* Lu contact to In2AsP (001): r2SCAN with HSE06 band edges (remark: this method failed a lab check: a barrier's change between two contacts on one III–V crystal; this method failed a lab check: a barrier's change between two nitrides or other such compounds on Si or Ge) φ_Bn -0.272 eV, φ_Bp 1.02 eV
* cubic V3Si (100)/cubic SrO (100) interface: r2SCAN+rVV10 (remark: this method failed a lab check: work of separation) separation work 1.41 J m⁻²